Simulation summary

Task: estimate the GW (G0W0 from r²SCAN) result for GaAl2As3 [C2221] (at the lattice parameters of GaAl2P3).
Answer: computed Eg 1.88 eV

Task: estimate the r²SCAN+D3(BJ) result for ordered Cd0.75Zn0.25Se0.25Te0.75 [R3m].
Answer: E_form -0.57 eV atom⁻¹

Task: estimate the r²SCANh result for ordered In0.5Ga0.5As0.75P0.25 [C2] (remark: doubtful: it includes the strain energy of another functional's geometry).
Answer: energy relative to the composition-weighted average of InGaP2 and InGaAs2 in their I-42d forms 3.155 meV per atom

Q: What does r²SCAN+D3(BJ) give for CNAS (Ca3Al3Si2NbO14) (remark: doubtful)?
A: The hole eff. mass (directional harmonic avg.) is 3.023 m0.

Q: What does HSEsol give for MgIn2HfO6 [R3] (-4.5% uniaxial deformation along [11-20], cell otherwise fixed)?
A: The computed minimum direct band gap is 4.354 eV.

Task: estimate the r2SCAN result for CaIn2O4 [Cmcm] (+1% biaxial strain parallel to (100)) (remark: without LO-TO splitting).
Answer: top zone-centre optical mode 614 cm-1

Task: estimate the SCAN+rVV10 result for WZr3Se4Te4 [P3m1] (at the lattice parameters of WMo3Se4Te4).
Answer: computed Eg 0.00 eV

Task: estimate the HSE06 result for MgZnCdS3 [P1].
Answer: E_form -1.10 eV atom⁻¹